Calculated properties

* thermal ALD of TiN on N/Ti-terminated TiN(100) using TiBr$_{4}$ and then N$_{2}$H$_{4}$, doses: 10 Pa for 2 s then 100 Pa for 10 s, with 5 s purges: a mean-field microkinetic model on r2SCAN+rVV10//rev-vdW-DF2 (worse than guessing on published processes) (remark: this model missed its lab check; the model lacks some of a nitride's states, so a lack of growth may be false; no growth of TiN; that may be false, as this functional puts deposition too far uphill) net N growth per cycle (400 °C) 0.00 atoms/nm², net Ti growth per cycle (400 °C) 0.00 atoms/nm²
* AlN (aluminum nitride) (space group P6$_{3}$mc), periodically ordered alloy containing 1 C_N per 8 N lattice sites, wurtzite structure, neutral Al8N7C cell of symmetry Cm, in tension along [0001], other stresses relaxed: r2SCAN (remark: not checked against measurements; the pure host may fail in another way; the functionals may not fail in the same way; the cell distorts with no load, and only one orientation of that was followed; earlier instabilities weren't tested) change in the ideal tensile strength from the pure host's -81.4 %
* the gas-phase ion-pair formation e⁻ + BeI → Be⁺ + I⁻ + e⁻: r2SCAN-D4//ωB97X-D3(BJ) (remark: not checked against measurements) thermochemical threshold energy at 0 K 8.51 eV
* gas-phase reaction InBr3(thf) → InBr3 + THF, thf: tetrahydrofuran: a collision-limit estimate on r2SCAN-D4//PBE0-D3(BJ) (remark: not checked against measurements) log10 of an upper bound on the high-pressure rate constant in s⁻¹ (200 °C) 7.0, log10 of an upper bound on the high-pressure rate constant in s⁻¹ (300 °C) 9.0, log10 of an upper bound on the high-pressure rate constant in s⁻¹ (400 °C) 10.3
* monoclinic (P21/c) ZrO2 with Zn on 9.38% of the cation sites and compensating vacancies on 4.69% of the O sites, stress-free, one quasi-random Zr29Zn3O61 cell: r2SCAN (remark: not checked against measurements) shortest edge of the pseudocubic cell 5.164 Å, middle edge of the pseudocubic cell 5.172 Å, longest edge of the pseudocubic cell 5.325 Å
* bare Pt(111), reaction Hf(NMe2)4 → Hf(NMe2)3* + NMe2* (Hf(NMe2)4 = tetrakis(dimethylamido)hafnium) at a full inhibitor layer of aniline (bound by aniline → aniline*; 1.8 per nm²), 1.67 nm² cell: r2SCAN+rVV10 (remark: an unconfirmed saddle; the inhibitors move aside, over an unknown barrier) reacting Hf-N distance at the transition state 3.15 Å, reacting N-Pt distance at the transition state 2.16 Å
* ZnInGaO$_{4}$ (indium gallium zinc oxide) (space group R3m), As-for-Zn substitution (AsZn), ordered cell, defect charge +1, defect density 1e20 cm⁻³, relaxation time approximation at 300 K, scattering by free carriers not included: PBEsol (partly with r2SCAN force constants) + T-matrix and Boltzmann transport (remark: the same calculation in r2SCAN missed its lab check on dopants that give free carriers; the defect's scattering is probably a little low; the real, disordered material conducts heat much less well; rough, as it relaxed to another structure than r2SCAN's; that move may be an artifact of one k-point) phonon frequency (below which 50% of the heat is carried) 1.3 THz, phonon mean free path (below which 50% of the heat is carried) 120 nm
* gaseous TaOCl3⁻, doublet, anion of: trichlorooxotantalum: ωB97X-D3(BJ) Hirshfeld charge on the Ta atom 0.44 e, Hirshfeld charge on the O atom -0.46 e, least positive Hirshfeld charge on one Cl atom -0.34 e, most positive Hirshfeld charge on one Cl atom -0.29 e, Hirshfeld spin population on the Ta atom 0.81, Hirshfeld spin population on the O atom -0.01
* In-Ga-Zn oxide (amorphous, 1:1:4 metal atomic ratio), Zn atom (neighbours O at 1.94, 1.95 and 2.06 Å; nearest metal Zn at 2.71 Å; 1.71 Å from the defect) at an O vacancy (charge +1; the missing O was bonded to 1 In and 2 Zn; nearest metals Zn at 1.6 Å, Zn at 1.7 Å, Zn at 2.7 Å, In at 3.0 Å and In at 3.1 Å): HSE06 on r2SCAN geometries (remark: a learned potential made the glass; it may ionize in a larger cell; this form is never the stable one in HSE06) net s spin on the atom (in its PAW sphere) 0.056 electrons, net p spin on the atom (in its PAW sphere) 0.049 electrons, net d spin on the atom (in its PAW sphere) 0.013 electrons
* Si(100)-(2×1), with one H on each dimer atom, band of the bend of SiH bonded to Ru and three Si (the higher in wavenumber of 2 such; one mode per cell) at the reacting site after the step Si-H* + RuCp2 → Si-Ru(C5H5)* + CpH, 1.2 nm² cell: r2SCAN+rVV10 (remark: the product may have lower forms) harmonic wavenumber 762 cm-1, harmonic wavenumber with D in place of H 549 cm-1
* wurtzite-type CoO(0001) surface with a bridging OH coverage of 5.7 nm⁻² (model of the native oxide of Co), inhibitor layer of acetic acid (bound by AcOH + OH* → C2H3O2* + H2O), surface cell area 1.40 nm²: optB88-vdW//r2SCAN+rVV10 (remark: r2SCAN+rVV10 missed its lab check on layers' densities and losses; this method nearly closes the oxide's gap) reaction energy per added molecule (from 4.3 to 5 per nm²) -1.10 eV, reaction energy per added molecule (from 5 to 5.7 per nm²) -1.00 eV
* F-loss channel forming AsHF⁻ in DEA to gaseous AsHF$_{2}$: ωB97M-V//ωB97X-D3(BJ) (remark: not checked against measurements) thermochemical threshold energy at 0 K 3.40 eV
* InP (indium phosphide) (space group F$\bar{4}$3m), (110) cleavage through a layer of interstitial H, H sheet density 8.11 nm⁻² (2 per primitive in-plane cell), no net charge, cleaved between atomic layers 2.09 Å apart, mixed In/P termination on each side: r2SCAN (remark: not checked against measurements; the guests' form in the crystal is probably only metastable) change in the rigid work of separation per H atom (from the pure crystal's) -0.07 eV, peak traction (in rigid separation) 13.9 GPa, relative change in the peak traction (from the pure crystal's) -3.7 %
* dissociative electron attachment to gas-phase SiHFBr$_{2}$ yielding Br⁻ and SiHFBr: r2SCAN-D4//ωB97X-D3(BJ) (remark: not checked against measurements) thermochemical threshold energy at 0 K 0.66 eV
* TS(MoOF$_{4}$ + BCl$_{3}$ → Mo(BCl$_{2}$O)ClF$_{4}$, gas-phase addition), step 2 of the 2-step path with 2S+1 = 1: ωB97X-D3(BJ) magnitude of the imaginary frequency 246 cm-1, total Hirshfeld charge on the first reactant's atoms 0.06 e
* reaction [ZrF$_{2}$(OH)$_{3}$(H$_{2}$O)]⁻ (octahedral, singlet) → [ZrF$_{2}$(OH)$_{3}$]⁻ (trigonal bipyramidal, singlet) in water, mass-balanced with liquid-phase water: r2SCAN-D4/SMD//B3LYP-D4 with no outer waters (remark: not checked against measurements) standard Gibbs energy change at 25 °C 5.5 kJ/mol